## Mg3Sc4Al (P4/mmm), (110) surface, 4.9 Å film
vdW-DF2 results
remark: doubtful
density of states within about 0.2 eV of the Fermi energy: 1.493 states/eV per atom

## Ti2AlC (No. 160), (11-20) facet, slab thickness = 4.5 Å
DFT-r2SCAN results
density of states within about 0.2 eV of the Fermi energy: 0.839 states/eV per atom

## Ru2PtAl3 (No. 123)
DFT-HSE06 results
density of states within about 0.2 eV of the Fermi energy: 0.235 states/eV per atom

## Sc3P (Pnma), (010) surface, 12.4 Å film
DFT-PBEsol results
density of states within about 0.2 eV of the Fermi energy: 1.196 states/eV per atom

## MgV4AlC2 (No. 187), (11-20) facet, slab thickness = 5.8 Å
r2SCAN+D3(BJ) results
density of states within about 0.2 eV of the Fermi energy: 0.676 states/eV per atom

## HfB (Cmcm), (001) surface, 9.6 Å film
HISS results
density of states within about 0.2 eV of the Fermi energy: 0.489 states/eV per atom

## CoCuSn2 (No. 187)
DFT (LDA) results
density of states within about 0.2 eV of the Fermi energy: 0.744 states/eV per atom

## RhCo2 (No. 129), (001) facet, slab thickness = 10.4 Å
DFT-r2SCAN results
density of states within about 0.2 eV of the Fermi energy: 1.031 states/eV per atom
spin polarization near the Fermi level: -64.27 %
highest spin moment of any atom: 2.034 μB

## Sc5Co4Sn (No. 123)
HSE12s results
density of states within about 0.2 eV of the Fermi energy: 0.364 states/eV per atom

## CoSe (R-3m)
rMS-RPBEl results
density of states within about 0.2 eV of the Fermi energy: 0.921 states/eV per atom
mean carrier speed at the Fermi energy: 3.199 10⁵ m/s

## La2AlSi (No. 26), (010) facet, slab thickness = 6.1 Å
DFT (LDA) results
density of states within about 0.2 eV of the Fermi energy: 1.143 states/eV per atom

## Mg4In4Sn (No. 139), (001) facet, slab thickness = 8.8 Å
PBEsol+D3(BJ) results
density of states within about 0.2 eV of the Fermi energy: 0.479 states/eV per atom

## UPt (No. 166), (11-20) facet, slab thickness = 7.1 Å
DFT-PBEsol results
density of states within about 0.2 eV of the Fermi energy: 2.437 states/eV per atom
spin polarization near the Fermi level: 41.39 %
highest spin moment of any atom: 1.784 μB

## ZrTaC2 (No. 59), (010) facet, slab thickness = 6.8 Å
DFT-HSE06 results
density of states within about 0.2 eV of the Fermi energy: 0.203 states/eV per atom

## Ti5RhPd4 (No. 123), (101) facet, slab thickness = 8.4 Å
rVV10 results
density of states within about 0.2 eV of the Fermi energy: 1.306 states/eV per atom

## Ti3MoCu2 (No. 123), (110) facet, slab thickness = 8.9 Å
DFT-r2SCAN results
density of states within about 0.2 eV of the Fermi energy: 1.098 states/eV per atom

## YNbAsO (No. 129), (100) facet, slab thickness = 5.9 Å
DFT-HSE06 results
density of states within about 0.2 eV of the Fermi energy: 0.489 states/eV per atom

## Ti2VSi6 (C222)
DFT-HSE06 results
density of states within about 0.2 eV of the Fermi energy: 0.258 states/eV per atom

## AuCuSn2 (R-3), (11-20) surface, 11.0 Å film
DFT-PBEsol results
density of states within about 0.2 eV of the Fermi energy: 0.451 states/eV per atom

## Sc2Pd2Ag (No. 127), (100) facet, slab thickness = 3.7 Å
r2SCAN+SOC results
remark: doubtful
density of states within about 0.2 eV of the Fermi energy: 0.802 states/eV per atom

## NiCuAl3, slab model of the (11-20) surface, thickness ≈ 8 Å
DFT-HSE06 results
density of states within about 0.2 eV of the Fermi energy: 0.352 states/eV per atom

## W7Ag (No. 65), (100) facet, slab thickness = 7.9 Å
DFT-PBEsol results
density of states within about 0.2 eV of the Fermi energy: 0.804 states/eV per atom

## Zr2MnCu (P4/mmm), (110) surface, 9.0 Å film
BLYP results
density of states within about 0.2 eV of the Fermi energy: 1.029 states/eV per atom

## Ru2IrO6, slab model of the (0001) surface, parent-cubic {111} orientation, thickness of about 8 Å, with replacement of the outermost oxygen by selenium
DFT-HSE06 results
remark: doubtful: the cells may be in different spin or electronic states, so their differences needn't come from the stated change
density of states within about 0.2 eV of the Fermi energy: 0.189 states/eV per atom
spin polarization near the Fermi level: -99.45 %